First-principles data

Au₄In₃ (I4/mmm); r2SCAN; 5d orbital population per Au atom (occupied states) 9.7; occupied Au 5d band center relative to the Fermi level -4.67 eV; 5s orbital population per In atom (occupied states) 1.3; occupied In 5s band center relative to the Fermi level -5.59 eV; 5p orbital population per In atom (occupied states) 2.1; occupied In 5p band center relative to the Fermi level -4.02 eV
Sr₂La₃Sn₄ (P2₁/c); r2SCAN; 5d orbital population per La atom (occupied states) 2.1; occupied La 5d band center relative to the Fermi level -1.92 eV; 4f orbital population per La atom (occupied states) 0.1; occupied La 4f band center relative to the Fermi level -1.28 eV; 5s orbital population per Sn atom (occupied states) 1.5; occupied Sn 5s band center relative to the Fermi level -7.11 eV
Ca₄LaPd₂ (P2₁/m); r2SCAN; 5d orbital population per La atom (occupied states) 2.3; occupied La 5d band center relative to the Fermi level -1.53 eV; 4f orbital population per La atom (occupied states) 0.1; occupied La 4f band center relative to the Fermi level -1.88 eV; 4d orbital population per Pd atom (occupied states) 9.6; occupied Pd 4d band center relative to the Fermi level -3.14 eV
Rh4Pt3 (Imm2); r2SCAN; 4d orbital population per Rh atom (occupied states) 8.1; occupied Rh 4d band center relative to the Fermi level -2.97 eV; 5d orbital population per Pt atom (occupied states) 8.9; occupied Pt 5d band center relative to the Fermi level -3.79 eV
MgPd₃Pt₂ (P2₁/m); r2SCAN; 4d orbital population per Pd atom (occupied states) 9.4; occupied Pd 4d band center relative to the Fermi level -2.64 eV; 5d orbital population per Pt atom (occupied states) 9.1; occupied Pt 5d band center relative to the Fermi level -3.03 eV
SnGe3 (P-4m2); r2SCAN; 5s orbital population per Sn atom (occupied states) 1.3; occupied Sn 5s band center relative to the Fermi level -8.02 eV; 5p orbital population per Sn atom (occupied states) 2.5; occupied Sn 5p band center relative to the Fermi level -3.54 eV; 4s orbital population per Ge atom (occupied states) 1.3; occupied Ge 4s band center relative to the Fermi level -9.23 eV
Pt₈GaAl₂ (Immm); r2SCAN; 5d orbital population per Pt atom (occupied states) 9.0; occupied Pt 5d band center relative to the Fermi level -3.35 eV; 4s orbital population per Ga atom (occupied states) 1.2; occupied Ga 4s band center relative to the Fermi level -7.73 eV; 4p orbital population per Ga atom (occupied states) 2.2; occupied Ga 4p band center relative to the Fermi level -4.94 eV
ScTiNi (Pnma); r2SCAN; 3d orbital population per Sc atom (occupied states) 1.9; occupied Sc 3d band center relative to the Fermi level -1.68 eV; 3d orbital population per Ti atom (occupied states) 3.0; occupied Ti 3d band center relative to the Fermi level -1.65 eV; 3d orbital population per Ni atom (occupied states) 8.8; occupied Ni 3d band center relative to the Fermi level -2.53 eV
Sn(BF₄)I (C2/m); r2SCAN+rVV10; 5s orbital population per Sn atom (occupied states) 1.9; tin 5s band centre (filled states only, valence band top at zero) -4.35 eV; 5p orbital population per Sn atom (occupied states) 1.2; tin 5p band centre (filled states only, valence band top at zero) -2.99 eV; 2p orbital population per B atom (occupied states) 0.8; boron 2p band centre (filled states only, valence band top at zero) -7.01 eV
CoPtZn2 (Fm-3m); r2SCAN; 3d orbital population per Co atom (occupied states) 7.9; occupied Co 3d band center relative to the Fermi level -2.08 eV; 5d orbital population per Pt atom (occupied states) 9.3; occupied Pt 5d band center relative to the Fermi level -3.72 eV; 3d orbital population per Zn atom (occupied states) 10; occupied Zn 3d band center relative to the Fermi level -7.45 eV
Cr₃(P₂O₇)₂ (P2₁/c); r2SCAN+U; 3d orbital population per Cr atom (occupied states) 4.1; occupied Cr 3d band center relative to the Fermi level -3.78 eV; 3p orbital population per P atom (occupied states) 1.0; occupied P 3p band center relative to the Fermi level -8.09 eV; 2p orbital population per O atom (occupied states) 4.8; occupied O 2p band center relative to the Fermi level -5.91 eV
La₂CuAg (Amm2); r2SCAN; 5d orbital population per La atom (occupied states) 2.3; occupied La 5d band center relative to the Fermi level -1.57 eV; 4f orbital population per La atom (occupied states) 0.1; occupied La 4f band center relative to the Fermi level -1.49 eV; 3d orbital population per Cu atom (occupied states) 9.7; occupied Cu 3d band center relative to the Fermi level -3.04 eV
Pd₈GeP₂ (C2/m); r2SCAN; 3p orbital population per P atom (occupied states) 3.4; occupied P 3p band center relative to the Fermi level -5.44 eV
C₁₈H₃₀F₂O₂P₂ (P1̄); r2SCAN+rVV10; 2p orbital population per C atom (occupied states) 2.9; carbon 2p band centre (filled states only, valence band top at zero) -4.95 eV; 1s orbital population per H atom (occupied states) 0.6; hydrogen 1s band centre (filled states only, valence band top at zero) -4.96 eV; 3p orbital population per P atom (occupied states) 2.8; phosphorus 3p band centre (filled states only, valence band top at zero) -2.60 eV
FrAuTl₂ (Cmcm); r2SCAN; 5d orbital population per Au atom (occupied states) 9.7; occupied Au 5d band center relative to the Fermi level -4.24 eV; 6s orbital population per Tl atom (occupied states) 1.7; occupied Tl 6s band center relative to the Fermi level -6.05 eV; 6p orbital population per Tl atom (occupied states) 1.8; occupied Tl 6p band center relative to the Fermi level -2.51 eV
Fe₇Co₂ (P3̄m1); r2SCAN; 3d orbital population per Fe atom (occupied states) 6.8; occupied Fe 3d band center relative to the Fermi level -2.45 eV; 3d orbital population per Co atom (occupied states) 7.8; occupied Co 3d band center relative to the Fermi level -2.58 eV
TaGa₂ (Cmcm); r2SCAN; 5d orbital population per Ta atom (occupied states) 4.2; occupied Ta 5d band center relative to the Fermi level -2.36 eV; 4s orbital population per Ga atom (occupied states) 1.0; occupied Ga 4s band center relative to the Fermi level -6.75 eV; 4p orbital population per Ga atom (occupied states) 2.1; occupied Ga 4p band center relative to the Fermi level -3.77 eV
TbPdGe (Imm2); r2SCAN; 5d orbital population per Tb atom (occupied states) 2.1; occupied Tb 5d band center relative to the Fermi level -2.65 eV; 4d orbital population per Pd atom (occupied states) 9.2; occupied Pd 4d band center relative to the Fermi level -3.51 eV; 4s orbital population per Ge atom (occupied states) 1.4; occupied Ge 4s band center relative to the Fermi level -8.87 eV
Rb₆CdO₄ (P6₃mc); r2SCAN; 4p orbital population per Rb atom (occupied states) 6.0; rubidium 4p band centre (filled states only, valence band top at zero) -10.83 eV; 4d orbital population per Cd atom (occupied states) 10; cadmium 4d band centre (filled states only, valence band top at zero) -6.52 eV; 2p orbital population per O atom (occupied states) 5.4; oxygen 2p band centre (filled states only, valence band top at zero) -0.49 eV
LaNiRhGaSn (P4/nmm); r2SCAN; 5s orbital population per Sn atom (occupied states) 1.4; occupied Sn 5s band center relative to the Fermi level -7.82 eV; 5p orbital population per Sn atom (occupied states) 2.9; occupied Sn 5p band center relative to the Fermi level -2.80 eV
ScCrRh₁₄ (P4/mmm); r2SCAN; 3d orbital population per Sc atom (occupied states) 1.8; occupied Sc 3d band center relative to the Fermi level -2.69 eV; 3d orbital population per Cr atom (occupied states) 4.8; occupied Cr 3d band center relative to the Fermi level -2.16 eV; 4d orbital population per Rh atom (occupied states) 8.2; occupied Rh 4d band center relative to the Fermi level -2.98 eV
Sc4GaN2S (P-6m2); r2SCAN; 2p orbital population per N atom (occupied states) 4.2; occupied N 2p band center relative to the Fermi level -4.13 eV; 3p orbital population per S atom (occupied states) 4.8; occupied S 3p band center relative to the Fermi level -4.76 eV
CrMnRuSi (F4̄3m); r2SCAN; 3p orbital population per Si atom (occupied states) 3.0; occupied Si 3p band center relative to the Fermi level -4.40 eV
double perovskite Sr₂InOsO₆; r2SCAN; 2p orbital population per O atom (occupied states) 5.1; oxygen 2p band centre (filled states only, valence band top at zero) -3.48 eV